Calculated properties

Task: estimate the PBEsol result for cubic NNa3 (space group Pm-3m).
Answer: density of states within about 0.2 eV of the Fermi level 0.701 states/eV per atom, mean Fermi velocity 1.270 10⁵ m/s, shear modulus (Hill average) 12.34 GPa, Young's modulus (Hill average) 31.40 GPa, elastic constant C11 57.68 GPa and elastic constant C12 5.67 GPa

Task: estimate the HSE06 result for rhombohedral InMn2PbPd4 (space group R-3m).
Answer: calculated band gap 0.00 eV

Task: estimate the r2SCAN result for tetragonal AgInMg5 (space group P4/mmm).
Answer: density of states within about 0.2 eV of the Fermi level 0.299 states/eV per atom

Task: estimate the MACE-MPA-0 (machine-learned potential) result for tetragonal CoNi2Pd (space group P4/mmm) (under biaxial strain of -1% in the (001) plane).
Answer: energy relative to the unstrained cell 2.044 meV/atom and mean in-plane stress, positive in tension -2.754 GPa

Task: estimate the rev-vdW-DF2 result for tetragonal InNSr (space group P4/nmm).
Answer: density of states within about 0.2 eV of the Fermi level 0.176 states/eV per atom

Task: estimate the PBEsol+DMFT result for orthorhombic B2Cd2Fe3 (space group Cmmm) (in the Fe3Al2B2 lattice).
Answer: calculated band gap 0.00 eV

Q: What does HSE06 give for trigonal Al2CuRh3 (space group P3m1)?
A: The calculated band gap is 0.00 eV.

Q: What does PBEsol+DMFT give for hexagonal AlC3Cr2Ta2 (space group P6_3/mmc)?
A: The largest lasting moment of a d shell in the paramagnet is 0.591 μB, the largest instantaneous moment of a d shell is 2.014 μB and the mass enhancement of the quasiparticles is 1.555.

Task: estimate the r2SCAN result for CdRh2Se4 (space group C2/m).
Answer: volume 21.6 Å³ per atom

Q: What does MS-PBEl give for rock-salt NpP?
A: The volume is 21.6 Å³ per atom.

Task: estimate the AM05 result for tetragonal IrRu8 (space group I4/mmm).
Answer: calculated band gap 0.00 eV

Q: What does r²SCAN+rVV10 give for VInSbF6 (space group P3) (spins parallel)?
A: The volume is 15.7 Å³ per atom.

Task: estimate the PBEsol+DMFT result for CoAl2 (space group Fddd).
Answer: largest lasting moment of a d shell in the paramagnet 0.151 μB, largest instantaneous moment of a d shell 1.321 μB and mass enhancement of the quasiparticles 1.250

Task: estimate the rMS-RPBEl result for Sc3PTe2 (space group C2/c).
Answer: density of states within about 0.4 eV of the Fermi level 0.503 states/eV per atom

Q: What does evGW0@PBEsol give for rhombohedral Ag6O6S (space group R-3)?
A: The calculated band gap is 0.88 eV.

Task: estimate the MS2 result for hexagonal GeI2 (space group P6_3mc) (in the GeAt2 lattice).
Answer: mean electron mass 0.34 electron masses